{"formula": "rhombohedral Ba2Pt6ZnSi", "sg": "No. 166", "xc": "r²SCAN", "silicon 3p occupation number per atom": 2.9, "Si 3p-band center vs. E_F (occupied states) [eV]": -4.33}
{"formula": "monoclinic Cs3NpO2Cl4", "sg": "No. 15", "xc": "r²SCAN+U", "electric field gradient (EFG) V_zz at oxygen nuclei [×10²¹ V/m²]": 2.12, "EFG asymmetry (O)": 0.07, "absolute value of the nuclear quadrupole coupling constant of oxygen [MHz]": 1.31, "highest-frequency O NQR line [MHz]": 0.394}
{"formula": "orthorhombic BaSrPd2In4", "sg": "No. 38", "xc": "r²SCAN", "barium 5p occupation number per atom": 5.9, "Ba 5p-band center vs. E_F (occupied states) [eV]": -13.85, "palladium 4d occupation number per atom": 9.4, "Pd 4d-band center vs. E_F (occupied states) [eV]": -3.14, "indium 5s occupation number per atom": 1.3, "In 5s-band center vs. E_F (occupied states) [eV]": -5.52}
{"formula": "monoclinic K3Y2PuO6", "sg": "No. 12", "xc": "r²SCAN", "atomic volume [Å³ per atom]": 16.5}